Simulation summary

formula, space group, system, functional, remark, result
Cu, Fm-3m, Co_Cu center, r2SCAN + defect scattering theory, the functionals differ widely, "residual resistivity increase per at.% of defects, dilute limit 1.36 μΩ cm per at.%"
CuAl2, I4/mcm, Sn_Cu center, PBEsol + defect scattering theory, not checked against measurements, "Δρ0,avg/c in the dilute limit 2.09 μΩ cm per at.%"
Al2Y, Fd-3m, N_i center, RPBE + defect scattering theory, not checked against measurements, "residual resistivity increase per at.% of defects, dilute limit 30.8 μΩ cm per at.%"
Ta, Im-3m, Sn_Ta center, PBEsol + defect scattering theory, -, "residual resistivity increase per at.% of defects, dilute limit 6.25 μΩ cm per at.%"
W5Si3, I4/mcm, C_i center, RPBE + defect scattering theory, not checked against measurements; spin-orbit coupling would change it, "Δρ0,avg/c in the dilute limit 34.8 μΩ cm per at.%"
Al3Sc, Pm-3m, Mg_Sc center, r2SCAN + defect scattering theory, not checked against measurements, "residual resistivity increase per at.% of defects, dilute limit 7.26 μΩ cm per at.%"
Ru, P6_3/mmc, Ir_Ru center, r2SCAN + defect scattering theory, spin-orbit coupling would change it, "Δρ0,avg/c in the dilute limit 0.144 μΩ cm per at.%; dilute-limit defect resistivity per at.% for current along a 0.155 μΩ cm per at.%; c-axis residual resistivity per atomic percent in the dilute limit 0.121 μΩ cm per at.%"
Al5Mo, R-3c, "Mo on Al's site, the 12c Al site", LAK + defect scattering theory, not checked against measurements, "Δρ0,avg/c in the dilute limit 48.6 μΩ cm per at.%"